Within GGA-PBEsol, Ca2AlGaO5 (calcium aluminum gallium oxide) [P1, #1] is found to have an alloy formation enthalpy from the Ima2 parent compounds Ca2Ga2O5 and Ca2Al2O5 of 1.792 meV/atom.